Calculations on the point defect Ag_{Si} in low quartz (SiO₂) (lowest-energy configuration for each charge state) with HSE (remark: the supercell may bias an open shell's anisotropy; depends on the cell's size; not checked against measurements) yield a Fermi level above EV at which the stable charge state changes between -1 and -2, for a hydrostatic volume change of -1.5% of 4.557 eV, a Fermi level above EV at which the stable charge state changes between -1 and -2, for a hydrostatic volume change of +1.5% of 4.591 eV, a defect level E(-1/-2) − Ev, (001) biaxial strain of -2% of 4.629 eV, a defect level E(-1/-2) − Ev, (001) biaxial strain of +2% of 4.443 eV, a thermodynamic transition level (-1/-2) relative to the valence band maximum, uniaxial stress along [100] giving -1% strain, energetically preferred orientation of 4.585 eV and a thermodynamic transition level (-1/-2) relative to the valence band maximum, uniaxial stress along [100] giving +1% strain, energetically preferred orientation of 4.547 eV.

With LDA, we obtain for wurtzite GaN with Y on 16.7% of the cation sites ((0001) film at -1% biaxial strain, one quasi-random Ga40Y8N48 cell, uniform polarization reversal through the layered hexagonal structure) (remark: not checked against measurements) a polarization reversal barrier of 489.3 meV per formula unit and an energy difference between the reversed and initial states at fixed dopant positions of 3.7 meV per formula unit.

With CCSD(T)//PBE0-D3(BJ), we obtain for the gas-phase reaction Al(N(CH3)2)2Cp → Al(CH3NCH2)Cp + HN(CH3)2 (remark: not checked against measurements) a ΔrH(298 K) of 247.2 kJ/mol.

Calculations on the point defect V_{O} in o-HfO₂ in Pca2₁, No. 29 (charge +1, spin 1/2, on the O site with 3 Hf at a mean 2.10 Å, about C1 symmetry, nucleus: Hf with 6 O at 2.10 to 2.20 Å, with the most spin) with r²SCAN on HSE06 geometries (remark: hardly checked against measurements for such a metal; the electron may be partly the host's own; the orbital term is left out, and may be large; the isotropic part lacks core polarization) yield a ¹⁷⁷Hf Fermi contact hyperfine interaction of 199 MHz and an axial part (A∥ − A_iso)/2 of the ¹⁷⁷Hf hyperfine tensor of 13.2 MHz.

Calculations on the initial uptake of tricarbonyl(trimethylenemethane)ruthenium after the inhibitor thiophene (100 Pa; a full layer wherever it stays) on clean Ru(0001) vs. SiOCH modelled as methylated a-SiO₂ with 2.8 Si-CH₃/nm² and 1.4 OH/nm² (at 10 Pa precursor) with transition-state theory on rev-vdW-DF2//r²SCAN+rVV10 (no better than guessing on published processes) (remark: this method missed its lab check on sticking probabilities; first steps on ideal surfaces, not a film's selectivity; one patch of a glass that a learned potential made; the limits are for a further step that takes 1 s or no time; the slab may have a lower form; this approach missed its lab check on selectivity; uptake on Ru(0001) may be too high; uptake on SiOCH may be too low) yield a lower limit of log_10[R_uptake(Ru(0001))/R_uptake(SiOCH)] at 250 °C of 4.3, a lower limit of log_10[R_uptake(Ru(0001))/R_uptake(SiOCH)] at 350 °C of 1.9, an upper bound on log10 of the uptake-rate ratio, Ru(0001) to SiOCH, at 250 °C of 6.6 and an upper bound on log10 of the uptake-rate ratio, Ru(0001) to SiOCH, at 350 °C of 7.7.

With transition-state theory on HSE06-D3(BJ)//r²SCAN+rVV10, we obtain for the reaction SiH2Cl2(g) → SiHCl2* + H* (dissociative adsorption) at the two atoms of one dimer (bare Si and bare Si) on adsorbate-free Si(001)-(2×1) with one P atom immediately below the reaction site (2.36 nm² simulation cell) (remark: r2SCAN+rVV10 missed its lab check on barriers; its electronic state is in doubt) a log k (base 10, s⁻¹) referenced to the adsorbed state, T = 800 °C of 11.1 and a log k (base 10, s⁻¹) referenced to the adsorbed state, T = 1000 °C of 11.2.

With CCSD(T)//ωB97X-D3(BJ), we obtain for the gas-phase DI channel e⁻ + RuO₂Br → 2e⁻ + RuO₂⁺ + Br (remark: not checked against measurements; some of this molecule's thresholds have a large triples correction) an Eth (thermochemical, 0 K) of 12.65 eV.

Calculations on the reaction OH(surface) + HF(g) → F(surface) + H2O(g) on AlN(10-10), with one OH on each top Al and one H on each top N, after replacing 6.5 OH per nm² by F (in-plane supercell area: 0.93 nm2) with RPBE//r²SCAN+rVV10 (remark: not checked against measurements; the starting surface has a lower form) yield an average reaction energy from zero to this coverage of -0.53 eV and a mean differential reaction energy over the coverage step from 4.3 per nm² to this coverage of -0.54 eV.

With r²SCAN-D4//PBE0-D3(BJ), we obtain for the gas-phase reaction BH2F → BF + H2 (remark: not checked against measurements) a ΔrH(298 K) of 223.4 kJ/mol.

Calculations on the electron-induced dipolar dissociation of gaseous PF₂Cl into F⁻ and PFCl⁺ with r²SCAN-D4//ωB97X-D3(BJ) (remark: not checked against measurements) yield an Eth (thermochemical, 0 K) of 10.75 eV.

Calculations on the reaction Mo(CO)6 → Mo(CO)5* + CO at a full inhibitor layer of 1,2,4-triazole (bound by triazole + NH2* → C2H2N3* + NH3; 3.4 per nm²) on amorphous Si3N4 with 4.3 NH2 and 4.3 NH per nm² (1.16 nm² cell, gas at 10 Pa) with transition-state theory on rev-vdW-DF2//r²SCAN+rVV10 (remark: not checked against measurements; its edge-sharing tetrahedra may be unusually reactive; one patch of a glass that a learned potential made; the slab has a lower form; with estimated vibrations) yield a log10 of the rate constant from the adsorbed state in s⁻¹ at 250 °C of -5.5.

With transition-state theory on HSE06-D3(BJ)//r²SCAN+rVV10, we obtain for bis(ethylbenzene)molybdenum adsorbed on a full inhibitor layer of aniline (bound by aniline + OH* → C6H6N* + H2O; 4.5 per nm²) on amorphous Al₂O₃ with 7.2 OH per 100 Å² of surface (10 Pa gas pressure, 1.11 nm² cell) (remark: not checked against measurements; crowded by its periodic images; one patch of a glass that a learned potential made; the slab has a lower form; with estimated vibrations) a base-10 logarithm of the equilibrium fractional coverage of the intact adsorbate at 250 °C, without reactions of -7.5.